Calculated properties

Platinum diffusing interstitially in molybdenum mononitride [Pnma] (setting with b shortest and a longest) was studied in r2SCAN, where its platinum Bader net charge in the minimum-energy state equals -0.91 e, its local magnetic moment on Pt in the most stable configuration equals 0 μ_B, its ΔV_rel (ground state) equals 24.7 Å³, its minimum Pt-Mo distance in the ground state equals 2.40 Å and its minimum Pt-N distance in the ground state equals 2.72 Å.

a neighbouring Fe_W + O_Se defect pair in a free-standing 2H-WSe2 monolayer was studied in rev-vdW-DF2 (remark: a lower bound, as the guest's own compounds aren't counted; not checked against measurements), where its formation energy E_f (q = 0, W-rich, μ_Fe from bcc Fe, μ_O from O2 gas) equals -0.23 eV and its formation energy E_f (q = 0, Se-rich, μ_Fe from bcc Fe, μ_O from O2 gas) equals -0.97 eV.

the gas-phase protolysis TiCpCl2F + HF → TiCpClF2 + HCl was studied in ωB97X-D3(BJ), where its activation entropy at 298 K and 1 bar relative to the separated reactants on the singlet surface equals -150.8 J/(mol K) and its zero-point energy correction to the activation enthalpy from separated reactants (singlet pathway) equals -2.8 kJ mol⁻¹.

The reaction H(surface) + HF(g) → F(surface) + H2(g) on Ge(100)-(2×1), with one H on each dimer atom, after replacing 6.3 H per nm² by F (1.28 nm² cell) was studied in HSE06//r2SCAN+rVV10 (remark: r2SCAN+rVV10 missed its lab check on metals), where its mean energy of reaction for building up this coverage from zero equals -0.08 eV and its average reaction energy from 4.7 per nm² to this coverage equals 0.04 eV.

Within harmonic transition-state theory on optB88-vdW//rev-vdW-DF2, the reaction Cu(Me-amd)* → Cu(CH3NC(CH3)NCH2)* + H* on Al-terminated θ-CuAl2(001) precovered with 2.2 Me-amd per nm² (1.83 nm² cell, Me-amd: N,N'-dimethylacetamidinate) (remark: the same calculation in rev-vdW-DF2 missed its lab check on clean surfaces' barriers; the surface itself rearranges; it may split as it lands; the layer has a lower arrangement that the search missed; the layer rearranges into a higher form than its reference, and a lower one may exist; may be too fast, as any rise to the separated fragments isn't counted) is found to have a log₁₀ of the forward rate constant k_f (s⁻¹) at 200 °C of -5.9, a log₁₀ of the forward rate constant k_f (s⁻¹) at 300 °C of -2.6 and a log₁₀ of the forward rate constant k_f (s⁻¹) at 400 °C of -0.2.

an extra B atom in amorphous Zr41Si11N48 (relaxed from the largest voids, mean over sites) was studied in r2SCAN (remark: a learned potential made the glass), where its net atomic charge of B at its resting site from Bader analysis equals 0.15 e, its atomic volume of B at its relaxed site from Bader analysis equals 10.7 Å³, its μ(B) at the equilibrium site equals 0 μ_B and its d_min(B–X) at rest, X = any neighbouring atom equals 1.57 Å.

a 3-layer stack of α-In2Se3-type Ga2Se3 (fourfold side down) in AbBcA BcCaB CaAbC stacking (sites labeled bottom to top, uppercase for anions and lowercase for cations) was studied in optB86b-vdW (remark: not checked against measurements; rough, as the gap is nearly or fully closed), where its electrostatic potential difference (vacuum above minus vacuum below) equals -2153.6 mV and its perpendicular 2D polarization P_⊥ (positive from bottom to top) equals -19.068 pC/m.

An O atom (bonded to 1 In and 3 Zn; 2.68 Å from the defect) at interstitial H (charge +1; as a hydroxyl; nearest metals Zn at 2.2 Å, Zn at 2.5 Å, In at 2.6 Å, In at 2.6 Å and In at 2.8 Å) in amorphous In-Zn oxide (In:Zn = 1:2) was studied in r2SCAN (remark: such values missed their lab check; a learned potential made the glass), where its ¹⁷O quadrupolar coupling constant C_Q equals 3.83 MHz and its quadrupole asymmetry parameter η equals 0.56.

Within r2SCAN on HSE06 geometries, the F_O-Ti_Hf associate in ordered Hf0.5Zr0.5O2 [Pc] (polar orthorhombic phase, Hf and Zr in alternate (001) planes, charge 0, spin 1/2, on the O site with 2 Hf and 1 Zr at a mean 2.11 Å, about C1 symmetry, nucleus: Ti with 6 O at 2.02 to 2.43 Å and 1 F at 2.15 Å, part of the defect and with the most spin) (remark: not checked against measurements) is found to have a nuclear quadrupole coupling constant C_Q of ⁴⁷Ti of 44.5 MHz.

Within r2SCAN on HSE06 geometries, the Zr_Al-Zr_Al associate in α-aluminum(III) oxide [R-3c] (charge -1, spin 1/2, about Ci symmetry, nucleus: Al with 6 O at 1.74 to 2.05 Å, 3.33 Å from the atom with the most spin, mean of 2 alike) (remark: the isotropic part lacks core polarization) is found to have a ²⁷Al isotropic hyperfine coupling constant of 18.1 MHz and an axial part b of the aluminum-27 hyperfine interaction (A∥ = A_iso + 2b) of 1.09 MHz.

Within RPBE, an ordered substitutional alloy with Sc occupying 1/8 of the Ga sites in gallium mononitride [P6_3mc] (wurtzite, charge-neutral Ga7ScN8 supercell, space group P3m1) is found to have an average lattice parameter a referred to the host unit cell of 3.285 Å and an average lattice constant ⟨c⟩ in terms of the host cell of 5.311 Å.

The band of the bend of OH bonded to In and Zn (the lower in wavenumber of 2 such; one mode per cell) at the reacting site before the step O-H* + O-SiH2(NEt2)* → (O)2SiH2* + HNEt2 (earlier: SiH2(NEt2)2 binds at O-H and loses NEt2 as HNEt2) on a-InGaZnO4 with 6.9 surface OH sites per nm² (1.2 nm² surface cell) was studied in r2SCAN+rVV10 (remark: not checked against measurements; one small patch, and a learned potential made the glass; less sure, as it couples to atoms that were held), where its infrared intensity I_⊥ (per cell, field perpendicular to the surface plane) equals 4.6 km/mol.

Within RPBE//rev-vdW-DF2, C2H4_ads → CH2CH_ads + H_ads on aluminum-terminated NiAl(100) is found to have an activation barrier relative to the adsorbed reactant of 1.42 eV and a TS energy vs. gas-phase reactant of 0.17 eV.

Within PBEsol on r2SCAN+rVV10 geometries, the 180° polarization domain wall with (100) as its wall plane in ferroelectric tetragonal Pb0.667Sr0.333TiO3 (one randomly generated configuration with 180 sites) (remark: not checked against measurements; its three steps pass no Sr) is found to have an average domain wall migration barrier per unit area for a one-step advance of a flat wall of 30 mJ/m².

Within rev-vdW-DF2, P(CH3)2 adsorbed on Al/Cu-terminated η2-CuAl(001) (axes b < c < a) is found to have a nearest surface Al distance from adsorbate P of 2.45 Å, a d(C–H) in the adsorbate of 1.10 Å and a d(C–P) in the adsorbate of 1.85 Å.

Within r2SCAN, a near-interface Si dangling bond (three N neighbours) with an extra S, Si3N4 on polar-face GaN (N-face (000-1) GaN/a-Si3N4 interface 2, 1.0 Å into the Si3N4) (remark: one site in one model; the site was built around H, so may be tight; a lower structure may be missing; not checked against measurements) is found to have a sulfur binding energy (positive when bound, relative to the free atom) for a charge-conserving reaction at q = 0 of 3.31 eV.

Within r2SCAN, an O atom (bonded to 2 Ga and 1 Zn at 1.91 to 2.01 Å) in a-InGaZnO (In:Ga:Zn = 1:3:2) (melt-quench model no. 8, without defects) (remark: such values missed their lab check; a learned potential made the glass) is found to have a ¹⁷O quadrupolar coupling constant C_Q of 3.57 MHz and a quadrupole asymmetry parameter η of 0.82.

Si on N's site next to Ti on Si's site in beta-Si3N4 [P63/m] (in its lowest form at each charge) was studied in r2SCAN (remark: the spin is unsure; not checked against measurements), where its relaxation volume in charge state +2 with the Fermi level at the valence band maximum equals 3.3 Å³ and its ΔV_rel (q = +2, E_F = E_C) equals 7.9 Å³.

NiCp2 adsorbed on TiN(111), with a full layer of NH in the places of the next N (molecularly adsorbed at 1.08 per nm²) was studied in r2SCAN+rVV10 (remark: an idealized termination), where its min. nonbonded d(C···H), C in adsorbate, H in surface equals 2.52 Å.

the second intermediate in the aqueous cleavage of the Sn-O bond of SnF3-OSi(OH)3 (a cluster model of a silicate of Sn) by H3PO4 (3 further explicit waters, etchant at 1 mol/L, a path on which the metal first binds the new group; at this point: with the bond whole and a new group other than water on the metal) was studied in ωB97M-V/SMD//B3LYP-D4, where its Sn(central)–O(leaving) Wiberg index equals 0.34, its IAO charge on the central Sn atom equals 2.11 e and its IAO-derived partial atomic charge on the O being displaced equals -0.87 e.

Within r2SCAN, the Be_Ga-Ca_Ga associate in monoclinic gallium sesquioxide (defect charge 0, Ga sites with CN = 4 (host Ga–O 1.84–1.87 Å) and CN = 6 (host Ga–O 1.94–2.08 Å)) (remark: such values missed their lab check) is found to have an initial-state chemical shift of the oxygen 1s binding energy for one atom 1.3 Å from the centre of the defect, referenced to the perfect lattice of 2.01 eV, an initial-state chemical shift of the oxygen 1s binding energy for one atom 1.8 Å from the centre of the defect, referenced to the perfect lattice of -0.23 eV, an initial-state chemical shift of the oxygen 1s binding energy for one atom 2.4 Å from the centre of the defect, referenced to the perfect lattice of 2.38 eV, an initial-state chemical shift of the O 1s binding energy with respect to the defect-free host, averaged over 2 atoms located 2.6 Å from the center of the defect of -0.91 eV, an initial-state chemical shift of the oxygen 1s binding energy for one atom 2.8 Å from the centre of the defect, referenced to the perfect lattice of -0.44 eV and an initial-state ΔE_B(O 1s), defective minus perfect crystal, for a single atom 3.3 Å from the defect centre (lower signed value of 2 site types there) of -0.55 eV.

Within ωB97M-V//ωB97X-D3(BJ), gaseous La(NCO)2 (name: bis(isocyanato)lanthanum) (remark: not checked against measurements) is found to have an adiabatic electron affinity (EA_a) of 1.38 eV.

Within PBEsol on HSE06 geometries, the Ga_Si-O_C associate in 4H-carborundum (4H polytype, charge 0, spin 1/2, on the hexagonal site of Si and the quasi-cubic site of C, about C1 symmetry, nucleus: O with 2 Si at 1.76 Å and 1 Ga at 2.15 Å, part of the defect, 2.45 Å from the atom with the most spin) is found to have an isotropic part of the ¹⁷O hyperfine tensor of -235 MHz, an axial component of the ¹⁷O hyperfine tensor, (A∥ − A_iso)/2 of -5.90 MHz and a spin density integrated over the atom's Voronoi cell of 0.090 electrons.

Within optB88-vdW//rev-vdW-DF2, the reaction (CH3)2NNH2* → CH3N(CH2)NH2* + H* on Rh(111) precovered with 3.0 PF3 per nm² (1.01 nm² cell) (remark: the same calculation in rev-vdW-DF2 missed its lab check on clean surfaces' barriers; the barrier may be too high, as the path starts above the reactants' lowest state; the layer rearranges into a higher form than its reference, and a lower one may exist) is found to have an activation barrier relative to the adsorbed reactant of 1.27 eV and a coverage-induced shift of the transition-state energy from its clean-surface value, both relative to the gas phase of 0.06 eV.

Within r2SCAN, an In atom (bonded to 6 O; 3.84 Å from the defect) at interstitial H (charge -1; as a hydroxyl; nearest metals In at 2.6 Å, In at 2.7 Å, In at 2.8 Å, In at 3.5 Å and In at 3.6 Å) in a-In2O3 (remark: such values missed their lab check, which had only other elements; a learned potential made the glass; the structure isn't a minimum in HSE06; it may ionize in a larger cell; metals trap two of the electrons, and in HSE06 such forms are almost never as stable as charge +1; includes a lasting rearrangement of the glass) is found to have an indium-115 quadrupolar coupling C_Q of -147 MHz and a quadrupole asymmetry parameter η of 0.54.

Within rev-vdW-DF2//r2SCAN+rVV10, the reaction O-H* + O-Mn(EtCp)* → (O)2Mn* + EtCpH (later ligand exchange; following O-H* + Mn(EtCp)2 → O-Mn(EtCp)* + EtCpH; the grafted Mn is bonded to one O and one OH of the surface) on amorphous SiO2 with an areal OH density of 4.1 groups/nm² (1.45 nm² supercell) (remark: r2SCAN+rVV10 missed its lab check on barriers; one patch of a glass that a learned potential made; the reference surface isn't in its lowest form) is found to have an activation energy relative to the initial point of the path of 0.33 eV, an energy barrier of the reverse surface reaction, from adsorbed products of 0.63 eV and a maximum uphill energy along the full pathway through desorption, from any state to any later one of 1.18 eV.

the elementary step Co(CH2CHCH2)(CO)3* → Co(CH2CHCH2)(CO)2* + CO* on CoSi(100) (Co/Si termination) precovered with 5.1 I per nm² (supercell area of 1.56 nm²) was studied in rev-vdW-DF2 (remark: this method missed its lab check on clean surfaces' barriers; it binds differently on the clean surface; the clean surface's value is doubtful), where its coverage-induced shift of the transition-state energy from its clean-surface value, both relative to the gas phase equals 2.98 eV.

the reaction Rh(C2H4)2* → Rh(C2H4)* + C2H4* on Al/Rh-terminated RhAl(110) precovered with 4.0 Al(CH3) per nm² (1.01 nm² cell) was studied in r2SCAN+rVV10//rev-vdW-DF2 (remark: this method puts whole depositions too far uphill; an adsorbed state may be short-lived; the layer rearranges into a lower form than its reference), where its ΔE_r (each adsorbed species calculated separately) equals -1.27 eV.

Within rev-vdW-DF2, HCO(ads) on Ru(0001) at a preadsorbed DMBD coverage of 1.3 nm⁻² (1.59 nm² cell, dmbd: 2,3-dimethylbutadiene) (remark: an adsorbed state may be short-lived) is found to have a nearest surface Ru distance from adsorbate C of 2.11 Å, a nearest surface Ru distance from adsorbate O of 2.06 Å, a d(C–H) in the adsorbate of 1.11 Å and a d(C–O) in the adsorbate of 1.32 Å.

Within r2SCAN, barium difluoride [Fm-3m] (fluorite structure, uniaxial tension along [111], all other stress components relaxed) (remark: on a k-mesh that may miss the band edges) is found to have a theoretical band gap at 0% tensile strain of 7.41 eV, a theoretical band gap at 1% tensile strain of 7.39 eV, a theoretical band gap at 2.5% tensile strain of 7.36 eV, a theoretical band gap at 5% tensile strain of 7.32 eV, a theoretical band gap at 7.5% tensile strain of 7.27 eV and a theoretical band gap at 10% tensile strain of 7.23 eV.

Within CCSD(T)//ωB97X-D3(BJ), the vapor-phase ligand metathesis of MoH(O)2F with SiH4 giving MoH2(O)2 and SiH3F (remark: not checked against measurements; its basis overbinds saddles with such heavy atoms, so the barrier is probably too low) is found to have an enthalpy barrier at 298 K with respect to the free reactants on the singlet potential energy surface of 57.2 kJ mol⁻¹.

the formation of IrO(CH2CHCH2)(CO)2 and N2 from Ir(CH2CHCH2)(CO)2 and N2O by gas-phase O-atom transfer was studied in ωB97M-V//ωB97X-D3(BJ) (remark: this method missed its lab check on activation energies; a far lower saddle may exist), where its singlet TS enthalpy at 298 K with respect to the isolated reactants (step 1 of 2) equals 177.6 kJ mol⁻¹.